Simulation summary

Compound; Symmetry; Case; Theory; Density of states within about 0.2 eV of the Fermi energy [states/eV per atom]
La3Ta2N6 (lanthanum tantalum nitride); I4/mmm, no. 139; (101) slab, 4.0 Å film; r2SCAN+SOC; 0.485